First-principles data

We ran DD-RSH-CAM on CdInIO6 (space group P321) and found that its bandgap calculated with the DD-RSH-CAM functional is 4.56 eV.

When rhombohedral BaGeO₃ (space group R3̄, No. 148) is calculated with DD-RSH-CAM, the bandgap calculated with the DD-RSH-CAM functional is 6.30 eV.

We ran DD-RSH-CAM on TlAsO3 (space group R-3) and found that its bandgap calculated with the DD-RSH-CAM functional is 4.07 eV.